DFT results

rev-vdW-DF2 gives H2(ads) → 2 H(ads) on Mo(110) with 7.1 preadsorbed F atoms per nm² (1.12 nm² cell) (remark: this method missed its lab check on clean surfaces' barriers; the layer rearranges into a higher form than its reference, and a lower one may exist; the saddle has no imaginary mode on a rigid slab; the saddle is mainly another motion than the bond's breaking) an activation barrier relative to the adsorbed reactant of 0.08 eV. optB88-vdW//rev-vdW-DF2 predicts that the surface reaction Ru(CH3C(CH)CHC(CH2)CH3)_ads → Ru_ads + CH3C(CH)CHC(CH2)CH3_ads on Ru(0001) (remark: the same calculation in rev-vdW-DF2 missed its lab check) has an activation barrier relative to the adsorbed reactant of 0.52 eV.